Simulation summary

- ordered Na0.5Li1.5O [Pn-3m]: PBEsol+D3(BJ) (remark: doubtful: the cell and its end members may not have kept one structure) Li2O–Na2O mixing energy (Fm-3m endmembers as reference) 126.5 meV atom⁻¹